r²SCAN run on Zn3InAlN4 [P2_1/c] finished: volume = 11.6 Å³ per atom
r²SCAN run on ScF3 [P3_121] finished: theoretical least direct gap = 6.59 eV